PBEsol on HSE06 geometries gives a complex of F at an interstitial site and Al on the Ga site in monoclinic InGaZnO4 (IGZO) (space group P2/m) (Ga and Zn ordered in rows, charge 0, spin 1/2, about C1 symmetry, nucleus: Al with 1 F at 1.78 Å and 5 O at 1.83 to 2.07 Å, part of the defect, 2.07 Å from the atom with the most spin) a quadrupole coupling eQVzz/h of ²⁷Al of -7.91 MHz and a net spin on the atom (in its Voronoi cell) of -0.002 electrons.